Calculations on hydrogen interstitial near the interface between monoclinic HfO2(001) and amorphous SiO2 (1.6 Å into the amorphous SiO2 from interface 1, bonded to 1 O at charge +1, bonded to 1 Si at charge -1) with HSE06 (remark: one site in one model) yield a total spin magnetization in charge state +1 of 0.00 Bohr magnetons, a nearest-neighbour distance of the H atom (H–O), q = +1 of 0.963 Å and an IAO charge on the hydrogen atom (q = +1) of 0.41 e.
Calculations on Ta on Mo's site beside a vacancy of Se in free-standing monolayer 2H-MoSe2 with HSE06 (remark: such sites, shapes and spins missed their lab check) yield a μ_spin, net, at charge +1 of 0.0 Bohr magnetons, a shortest Ta–Se bond length, charge state +1 of 2.52 Å, a μ_spin, net, at charge 0 of 1 Bohr magnetons, a shortest Ta–Se bond length, charge state 0 of 2.52 Å, a net Bader charge of Ta in the 0 charge state of 1.50 e and a μ_spin, net, at charge -1 of 0.0 Bohr magnetons.
With HSE06, we obtain for substrate-free 1L-SnO with one adsorbed F atom (remark: such sites, shapes and spins missed their lab check) a μ_spin, net, at charge -2 of 1 Bohr magnetons, a shortest F–Sn bond length, charge state -2 of 2.04 Å, a z(F) − z(outer atomic plane), charge state q = -2 of 1.36 Å and a net Bader charge of F in the -2 charge state of -0.83 e.
Calculations on defect complex V_O + 2 F near the heterointerface of an amorphous SiO2 film on amorphous InGaZnO4 (0.3 Å into the amorphous SiO2 from interface 1) with HSE06 (remark: one site in one model) yield a total spin magnetization in charge state +1 of 1 Bohr magnetons and a largest atomic Hirshfeld spin population, on O, charge state +1 of 0.61 Bohr magnetons.
With HSE06, we obtain for V_O with added H near the a-Al2O3/a-InGaZnO4 interface (0.6 Å into the amorphous Al2O3 from interface 1) (remark: one site in one model; the passivant doesn't stay bonded at the defect; its depth differs with its charge) a total spin magnetization in charge state +3 of 0.00 Bohr magnetons, a nearest-neighbour distance of the H atom (H–O), q = +3 of 0.971 Å and an IAO charge on the hydrogen atom (q = +3) of 0.40 e.
With HSE06, we obtain for Nb_Zr defect in a free-standing 1T-ZrS2 monolayer (remark: such sites, shapes and spins missed their lab check) a μ_spin, net, at charge +1 of 0.0 Bohr magnetons, a shortest Nb–S bond length, charge state +1 of 2.40 Å, a net Bader charge of Nb in the +1 charge state of 2.15 e, a μ_spin, net, at charge 0 of 1 Bohr magnetons, a shortest Nb–S bond length, charge state 0 of 2.47 Å and a net Bader charge of Nb in the 0 charge state of 1.96 e.
With HSE06, we obtain for interstitial O near the interface of Al2O3 on GaN(0001) (3.1 Å into the amorphous Al2O3 from interface 1, the Ga face, (0001), of GaN against Al2O3, bonded to 2 Al + 1 O at charge 0, bonded to 3 Al at charge -2) (remark: one site in one model) a total spin magnetization in charge state 0 of 0.00 Bohr magnetons, a nearest-neighbor distance of the O atom, to O, charge state 0 of 1.468 Å and an IAO charge on the oxygen atom (q = 0) of -0.45 e.
With HSE06, we obtain for a Si dangling bond (backed by three C) with N in place of the Si near the interface of SiO2 on the polar faces of 4H-SiC (0.8 Å into the 4H-SiC from interface 1, the Si face, (0001), of 4H-SiC against SiO2) (remark: one site in one model) a total spin magnetization in charge state 0 of 0.00 Bohr magnetons, a nearest-neighbour distance of the N atom (N–C), q = 0 of 1.574 Å and an IAO charge on the nitrogen atom (q = 0) of -0.27 e.